DFT results

With LAK on r2SCAN geometries, we obtain for an O atom (bonded to 3 In; 3.77 Å from the defect) at interstitial H (charge +1; as a hydroxyl; nearest metals Ga at 2.4 Å, In at 2.6 Å, Zn at 2.9 Å, In at 3.1 Å and In at 3.2 Å) in amorphous InGaZnO_x (In/Ga/Zn molar ratio 5/1/6) (remark: such values missed their lab check; a learned potential made the glass) a ¹⁷O quadrupole coupling constant (C_Q) of 4.87 MHz.
With r2SCAN with semicore states, we obtain for an O atom (bonded to 3 Ga at 1.87 to 1.92 Å) in amorphous Ga-Zn-O with Ga:Zn = 5:1 (defect-free, quenched sample 6) (remark: such values missed their lab check; a learned potential made the glass) a ¹⁷O quadrupole coupling constant (C_Q) of 6.18 MHz.
With r2SCAN, we obtain for an O atom (bonded to 2 In and 1 Ga; 3.32 Å from the defect) at an O vacancy holding two H (charge +2; as one H on metal and a hydroxyl; the missing O was bonded to 1 In and 2 Ga; nearest metals Ga at 1.9 Å, In at 2.1 Å, Ga at 2.5 Å, In at 3.1 Å and Ga at 3.5 Å) in amorphous InGaZnO_x (In/Ga/Zn molar ratio 2/3/1) (remark: such values missed their lab check; a learned potential made the glass) a ¹⁷O quadrupole coupling constant (C_Q) of 5.40 MHz and a quadrupole asymmetry parameter η of 0.26.
Calculations on an O atom (bonded to 3 In and 1 Ga at 2.01 to 2.28 Å) in amorphous In-Ga-O with In:Ga = 3:1 (defect-free, quenched sample 5) with r2SCAN with semicore states (remark: such values missed their lab check; a learned potential made the glass) yield a ¹⁷O quadrupole coupling constant (C_Q) of 2.60 MHz.
Calculations on an O atom (bonded to 4 Zn; 2.96 Å from the defect) at interstitial H (charge -1; as a hydroxyl; nearest metals Zn at 2.4 Å, Zn at 2.4 Å, Zn at 2.5 Å, Zn at 2.6 Å and Zn at 2.6 Å) in amorphous In-Zn-O with In:Zn = 1:5 with r2SCAN (remark: such values missed their lab check; a learned potential made the glass; it may ionize in a larger cell; metals trap two of the electrons, and in HSE06 such forms are almost never as stable as charge +1; includes a lasting rearrangement of the glass) yield a ¹⁷O quadrupole coupling constant (C_Q) of -2.19 MHz and a quadrupole asymmetry parameter η of 0.07.
Calculations on an O atom (bonded to 1 In, 1 Ga and 2 Zn at 1.81 to 2.31 Å) in amorphous InGaZnO_x (In/Ga/Zn molar ratio 2/1/3) (defect-free, quenched sample 7) with r2SCAN with semicore states (remark: such values missed their lab check; a learned potential made the glass) yield a ¹⁷O quadrupole coupling constant (C_Q) of 3.29 MHz.
With r2SCAN, we obtain for an O atom (neighbours Ga at 1.84 Å (which has 4 O), Ga at 1.86 Å (4 O), Ga at 1.98 Å (3 O); 2.16 Å from the defect) at an O vacancy (charge 0; the missing O was bonded to 3 Ga; nearest metals Ga at 1.4 Å, Ga at 1.6 Å, Ga at 2.3 Å, Ga at 3.1 Å and Ga at 3.6 Å) in am-Ga2O3 (remark: such values missed their lab check; a learned potential made the glass) a ¹⁷O quadrupole coupling constant (C_Q) of 6.32 MHz and a quadrupole asymmetry parameter η of 0.26.
Calculations on an O atom (bonded to 2 In, 1 Ga and 1 Zn; 2.78 Å from the defect) at an O vacancy holding one H (charge -1; as H on metal; the missing O was bonded to 1 In, 1 Ga and 1 Zn; nearest metals Ga at 1.5 Å, Zn at 1.7 Å, In at 2.3 Å, Zn at 3.0 Å and Zn at 3.3 Å) in InGaZnO4 in a low-density amorphous state at 5.24 g/cm³ with r2SCAN (remark: such values missed their lab check; a learned potential made the glass; it may ionize in a larger cell; metals trap two of the electrons, and in HSE06 such forms are almost never as stable as charge +1) yield a ¹⁷O quadrupole coupling constant (C_Q) of 3.70 MHz and a quadrupole asymmetry parameter η of 0.35.
Calculations on an O atom (bonded to 3 Ga and 1 Zn; to 2 Ga and 1 Zn without the defect; 3.43 Å from the defect) at interstitial H (charge -1; as a hydroxyl; nearest metals Ga at 2.4 Å, Ga at 2.5 Å, Ga at 2.6 Å, Ga at 3.0 Å and In at 3.1 Å) in amorphous InGaZnO_x (In/Ga/Zn molar ratio 1/4/1) with LAK on r2SCAN geometries (remark: such values missed their lab check; a learned potential made the glass; metals trap two of the electrons, and in HSE06 such forms are almost never as stable as charge +1) yield a ¹⁷O quadrupole coupling constant (C_Q) of -2.27 MHz.
Calculations on an O atom (bonded to 3 In and 1 Zn; to 2 In and 1 Zn without the defect; 3.04 Å from the defect) at an O vacancy (charge +2; the missing O was bonded to 3 In; nearest metals In at 2.1 Å, In at 2.5 Å, In at 2.8 Å, Zn at 3.0 Å and Zn at 3.3 Å) in amorphous In-Zn-O with In:Zn = 2:1 with HSE06 on r2SCAN geometries (remark: such values missed their lab check; a learned potential made the glass; includes a lasting rearrangement of the glass; the sign means little, as η is near 1) yield a ¹⁷O quadrupole coupling constant (C_Q) of 2.01 MHz.
With HSE06 on r2SCAN geometries, we obtain for an O atom (bonded to 1 In and 2 Ga; to 2 In and 1 Ga without the defect; 3.46 Å from the defect) at interstitial H (charge -1; as a hydroxyl; nearest metals Ga at 2.4 Å, In at 2.6 Å, Ga at 2.6 Å, Ga at 2.9 Å and In at 3.2 Å) in amorphous In-Ga-O with In:Ga = 1:5 (remark: such values missed their lab check; a learned potential made the glass; metals trap two of the electrons, and in HSE06 such forms are almost never as stable as charge +1; includes a lasting rearrangement of the glass) a ¹⁷O quadrupole coupling constant (C_Q) of 3.76 MHz.
With LAK on r2SCAN geometries, we obtain for an O atom (bonded to 1 Ga and 3 Zn at 1.87 to 2.12 Å) in amorphous Ga-Zn oxide (Ga:Zn = 1:2) (defect-free, quenched sample 4) (remark: such values missed their lab check; a learned potential made the glass; the sign means little, as η is near 1) a ¹⁷O quadrupole coupling constant (C_Q) of 4.99 MHz.
Calculations on an O atom (bonded to 3 In and 1 Ga; 3.32 Å from the defect) at an O vacancy with one H 2.6 Å away (charge -1; as H on metal; the missing O was bonded to 2 In and 1 Ga; the metals nearest to the vacant site are In at 1.4 Å, In at 1.9 Å, Ga at 2.2 Å, In at 3.4 Å and In at 3.4 Å) in amorphous In-Ga-O with In:Ga = 2:1 with LAK on r2SCAN geometries (remark: such values missed their lab check; a learned potential made the glass; metals trap two of the electrons, and in HSE06 such forms are almost never as stable as charge +1) yield a ¹⁷O quadrupole coupling constant (C_Q) of -2.81 MHz.
Calculations on an O atom (bonded to 2 In and 2 Ga; 2.71 Å from the defect) at interstitial H (charge +1; as a hydroxyl; nearest metals In at 2.4 Å, In at 2.6 Å, Ga at 3.0 Å, In at 3.1 Å and In at 3.3 Å) in amorphous InGaZnO_x (In/Ga/Zn molar ratio 3/2/1) with r2SCAN (remark: such values missed their lab check; a learned potential made the glass) yield a ¹⁷O quadrupole coupling constant (C_Q) of 3.72 MHz and a quadrupole asymmetry parameter η of 0.73.
Calculations on an O atom (bonded to 1 In and 2 Ga; 2.75 Å from the defect) at an O vacancy holding one H (charge -1; as H on metal; the missing O was bonded to 1 In and 2 Ga; nearest metals Ga at 1.5 Å, In at 1.6 Å, Ga at 2.3 Å, Ga at 3.3 Å and In at 3.4 Å) in amorphous In-Ga-O with In:Ga = 1:2 with r2SCAN (remark: such values missed their lab check; a learned potential made the glass; metals trap two of the electrons, and in HSE06 such forms are almost never as stable as charge +1) yield a ¹⁷O quadrupole coupling constant (C_Q) of 5.07 MHz and a quadrupole asymmetry parameter η of 0.71.
Calculations on an O atom (bonded to 1 Ga and 2 Zn; 3.46 Å from the defect) at an O vacancy holding two H (charge 0; as two H on metals; the missing O was bonded to 4 Zn; nearest metals Zn at 1.8 Å, Zn at 2.1 Å, Zn at 2.4 Å, Zn at 2.8 Å and Ga at 3.4 Å) in amorphous InGaZnO_x (In/Ga/Zn molar ratio 1/3/6) with HSE06 on r2SCAN geometries (remark: such values missed their lab check; a learned potential made the glass) yield a ¹⁷O quadrupole coupling constant (C_Q) of 5.06 MHz.